DFT results

Within LAK on r2SCAN geometries, an In atom (with a share of the trapped electrons; neighbours O at 2.17 and 2.26 Å; nearest metal Zn at 3.33 Å; 3.12 Å from the defect) at interstitial H (charge -1; as a hydroxyl; nearest metals Ga at 2.5 Å, Zn at 2.7 Å, In at 2.8 Å, In at 3.1 Å and In at 3.1 Å) in amorphous InGaZnO4 of low density (4.75 g/cm³) (remark: such values missed their lab check, which had only other elements; a learned potential made the glass; metals trap two of the electrons, and in HSE06 such forms are almost never as stable as charge +1; includes a lasting rearrangement of the glass; the sign means little, as η is near 1) is found to have a ¹¹⁵In nuclear quadrupole coupling constant (C_Q) of -316 MHz and a quadrupole asymmetry parameter η of 0.96.

Within ωB97X-D3(BJ), the transition state of the gas-phase protolysis Pt(CH3)3Cp + HCl → Pt(CH3)2CpCl + CH4 (step 2 of 2 on the singlet surface) is found to have an absolute value of the imaginary frequency of 55 cm^-1, a length of the extra platinum-hydrogen bond connecting the two reaction partners of 1.91 Å, a Mayer bond order of the extra platinum–hydrogen bond connecting the two reactant fragments of 0.18 and a Hirshfeld partial charge summed over the first reactant's atoms of 0.60 e.

Al5 W1 (P6_322) (off-stoichiometric, +0.2 at.% W) was studied in RPBE + transition-state theory with r2SCAN vibrations (remark: the same calculation in r2SCAN missed its lab check on diffusion in compounds; a lower path may exist), where its Arrhenius activation energy of the c-axis mass-transport diffusion coefficient of Al (not the tracer coefficient) at 300 °C equals 1.71 eV, its lg D of Al parallel to c at 100 °C, mass-transport diffusivity rather than tracer diffusivity, D in cm² s⁻¹ equals -24.8, its lg D of Al parallel to c at 300 °C, mass-transport diffusivity rather than tracer diffusivity, D in cm² s⁻¹ equals -16.7 and its lg D of Al parallel to c at 400 °C, mass-transport diffusivity rather than tracer diffusivity, D in cm² s⁻¹ equals -14.5.

The reaction O-H* + AsH3 → O-AsH2* + H2 on a-Si2N2O with NH2, OH and NH surface densities of 1.7, 3.4 and 3.4 nm⁻² (10 Pa gas pressure, 1.18 nm² cell) was studied in transition-state theory on r2SCAN+rVV10 (remark: this method missed its lab check on sticking probabilities; its edge-sharing tetrahedra may be unusually reactive; one patch of a glass that a learned potential made; the slab has a lower form; with estimated vibrations), where its log10 of the net rate per site in s⁻¹ at 150 °C, ignoring competing reactions equals -25.6, its log10 of the net rate per site in s⁻¹ at 250 °C, ignoring competing reactions equals -20.5, its log10 of the net rate per site in s⁻¹ at 350 °C, ignoring competing reactions equals -17.1 and its log10 of the net rate per site in s⁻¹ at 450 °C, ignoring competing reactions equals -14.6.

A vacancy of Al next to interstitial H in wurtzite AlN (P63mc) (in its lowest form at each charge) was studied in HSE06 (remark: not checked against measurements), where its lowest principal value of the elastic dipole tensor for q = -1, EF = E_VBM (positive = expansive) equals -3.9 eV, its second-largest principal value of the elastic dipole tensor Pij at q = -1 with the Fermi level at the valence band edge (positive sign for expansion) equals 8.4 eV and its elastic dipole tensor, max. principal value (q = -1, EF at VBM, > 0 for expansion) equals 10.0 eV.

Within ωB97X-D3(BJ), the oxidative addition reaction Pt(CH3)2 + N2H4 → Pt(CH3)2(NH2)2 in the gas phase is found to have a ΔSr(T = 298 K, P = 1 bar) of -175.2 J/(mol K) and a vibrational zero-point term in ΔrH of 5.0 kJ/mol.

Within PBE0-D3(BJ)//ωB97X-D3(BJ), cleavage of the WOCl–O bond in gas-phase WO2Cl (remark: not checked against measurements) is found to have a D_0 of 6.93 eV.

Within ωB97M-V/SMD//B3LYP-D4, the intermediate for In-Sb bond breaking in aqueous HBr etching of InSb (cluster model In(OH)2(H2O)-SbH2) (3 further explicit waters, etchant at 1 mol/L, its parts already together, direct path with no adduct; at this point: with the bond whole and no new group other than water on the metal) is found to have an In–Sb(leaving group) Wiberg bond index of 0.67, an intrinsic atomic orbital (IAO) charge on the In center of 1.41 e and a leaving-antimony IAO charge of 0.62 e.

Within HSE06 + Boltzmann transport with a constant mean free path, MgCuSn (F-43m) (r2SCAN structure) (remark: the same calculation in r2SCAN missed its lab check) is found to have an apparent carrier concentration from the magnitude of the mean Hall coefficient at 295 K of 3.26 ×10²² cm⁻³ and a μ_Hall/ℓ (T = 295 K, MFP ℓ in nm) of 1.79 cm² V⁻¹ s⁻¹.

Within CCSD(T) with measured sublimation enthalpies and rev-vdW-DF2's formation energy of the solid, the reaction 2 NiCp2(g) + 1/2 Si2Cl6(g) + 7/2 H2(g) → Ni2Si(s) + 4 CpH(g) + 3 HCl(g) is found to have a heat of reaction at 298 K (ΔH) of 0.14 eV.

wurtzite ZnO with aluminum substituted on 12.5% of cation sites and a compensating cation-vacancy concentration of 6.25% of cation sites (zero external stress, random alloy modelled by one Zn39Al6O48 SQS, no domain walls) was studied in r2SCAN+rVV10 (remark: this method missed its lab check), where its piezoelectric strain coefficient d33 equals 14.2 pm/V, its piezoelectric strain coefficient d31 equals -6.8 pm/V, its piezoelectric strain coefficient d15 equals -13.0 pm/V and its piezoelectric strain coefficient d33,f of a laterally clamped film, along c equals 7.19 pm/V.

Within rev-vdW-DF2, the cyclo-CH2CH2CH2CH2CH2CH2CH2CH adsorption structure on Rh(111) is found to have a d_min(C–Rh), adsorbate C to surface Rh of 2.12 Å and a longest C-C bond length in the adsorbate of 1.54 Å.

Within harmonic transition-state theory on optB88-vdW//rev-vdW-DF2, the reaction AlCpI* → AlI* + (Cp)* on Al-terminated Al3Ta(110) (remark: the same calculation in rev-vdW-DF2 missed its lab check on barriers) is found to have a log10 kf(200 °C) in s⁻¹ of 6.1, a log10 kf(300 °C) in s⁻¹ of 7.3 and a log10 kf(400 °C) in s⁻¹ of 8.1.

gaseous PF3 (name: phosphorus trifluoride) was studied in CCSD(T)//ωB97X-D3(BJ) (remark: not checked against measurements; the ion is at best metastable), where its EA (adiabatic) equals -0.44 eV and its VDE (anion) equals 2.38 eV.

Within harmonic transition-state theory on RPBE//rev-vdW-DF2, the reaction cyclo[C(CH3)(SiH)CHCHCHCH]* → (MeCp)* + SiH* on Sc/Si-terminated ScSi(010) (axes c < a < b) (remark: the program warned about an electronic state) is found to have a log10 kf(200 °C) in s⁻¹ of 9.4, a log10 kf(300 °C) in s⁻¹ of 9.9, a log10 kf(400 °C) in s⁻¹ of 10.3 and a 300 °C reverse rate constant per site at unit coverages, log10(k/s⁻¹) of -4.1.

outward B diffusion at RuAl(100) (Al-terminated) (1.4 B atoms/nm², from the lowest-energy site at a depth of 2.15–4.3 Å to the lowest-energy site within 2.15 Å below the surface) was studied in BEEF-vdW on rescaled rev-vdW-DF2 geometries (remark: not checked against measurements), where its overall barrier height excluding zero-point energy equals 1.05 eV.

Within PBE0-D3(BJ), the gas-phase reaction Cu(nacnac)(py) → Cu(nacnac) + pyridine (nacnac: N,N'-dimethyl-2,4-pentanediiminato, py: pyridine) (remark: this method missed its lab check) is found to have a BDE at 298 K of 93.6 kJ/mol and a reaction entropy change at 298 K, 1 bar of 159 J/(mol K).

Within B3LYP-D4/C-PCM, the fourth transition state in the aqueous cleavage of the Si-O bond of Si(OSiH3)2(OH)-OSiH3 (a cluster model of SiO2) by water (3 further explicit waters, in pure water, associative path; at this point: Si-O breaks) is found to have a d(Si–O) for the bond to the leaving group of 2.301 Å and an absolute value of the imaginary frequency of 123 cm^-1.

Within r2SCAN, Co-site Re (ReCo) in Co1 Si2 (Fm-3m) (remark: not checked against measurements) is found to have a formation energy relative to the most stable Re site in the extreme Co-rich limit, where a native defect has zero formation energy of 1.19 eV, a formation energy relative to the most stable Re site in the extreme Si-rich limit, where a native defect has zero formation energy of 0.17 eV and a relative formation energy of Re (most stable site = 0) at chemical potentials midway between the two limits of 0.64 eV.

An O atom (bonded to 3 Ga and 1 Zn; to 2 Ga and 1 Zn without the defect; 3.12 Å from the defect) at interstitial H (charge -1; as a hydroxyl; nearest metals Ga at 2.3 Å, Ga at 2.8 Å, In at 2.9 Å, Zn at 2.9 Å and In at 3.3 Å) in amorphous In-Ga-Zn-O (In:Ga:Zn = 2:2:1) was studied in r2SCAN (remark: not checked against measurements; a learned potential made the glass; metals trap two of the electrons, and in HSE06 such forms are almost never as stable as charge +1; includes a lasting rearrangement of the glass; without the cell's charged background, about 0.2 eV higher per unit of positive charge; with the core hole its sign may differ), where its initial-state oxygen 1s core-electron binding energy minus its mean value in the film without defects equals 0.64 eV and its initial-state contribution to the O 1s binding energy shift, referenced to the same atom with no defect present equals 0.55 eV.

H in place of one Al atom 2.5 Å below the Al/Sc-terminated Al3Sc(111) surface (H sits at the side of the vacancy, whose formation is included) was studied in rev-vdW-DF2 (remark: this method missed its lab check on pure metals; metastable, as the impurity lies lower away from the site), where its substitution energy (H taken from gaseous ½ H2, Al returned to solid Al) equals 1.52 eV and its segregation energy relative to the equivalent site 4.9 Å below the surface (negative if this site is favored) equals -0.04 eV.

Within r2SCAN, an O atom (bonded to 3 In and 1 Zn; 3.50 Å from the defect) at interstitial H (charge +1; as a hydroxyl; nearest metals In at 2.6 Å, In at 2.6 Å, In at 2.7 Å, In at 3.2 Å and In at 3.5 Å) in amorphous In-Ga-Zn oxide (In:Ga:Zn = 4:1:1) (remark: not checked against measurements; a learned potential made the glass; the structure isn't a minimum in HSE06; without the cell's charged background, about 0.2 eV higher per unit of positive charge; with the core hole its sign may differ) is found to have an initial-state oxygen 1s core-electron binding energy minus its mean value in the film without defects of 0.15 eV and an initial-state contribution to the O 1s binding energy shift, referenced to the same atom with no defect present of 0.07 eV.

An H atom (neighbours Zn at 1.67 Å (which has 3 O), In at 1.95 Å (5 O); nearest O at 2.77 and 2.81 Å) at an O vacancy holding one H (charge +1; as H on metal; the missing O was bonded to 2 In and 2 Zn; nearest metals Zn at 1.9 Å, In at 2.1 Å, In at 2.9 Å, Zn at 3.1 Å and Ga at 3.1 Å) in amorphous In-Ga-Zn-O (In:Ga:Zn = 3:1:2) was studied in r2SCAN (remark: such values missed their lab check, which had only other elements; a learned potential made the glass), where its ²H quadrupole coupling constant C_Q equals 0.057 MHz and its quadrupole asymmetry parameter η equals 0.36.

Within HSE06, P-site Bi (BiP) in ordered Ga0.25Al0.75P (P-43m) (ordered alloy) is found to have an emission linewidth at 300 K for electron capture by the +1 charge state of 0.33 eV.